c-silicon, Ge_Si-Siᵢ associate, charge +1, spin 1/2, about Cs symmetry, nucleus: Ge with 4 Si at 2.39 to 2.43 Å, part of the defect, 3.09 Å from the atom with the most spin by DD-PBE0 on HSE06 geometries (remark: this charge is never the stable one) => net unpaired spin inside the atomic Voronoi polyhedron 0.016 electrons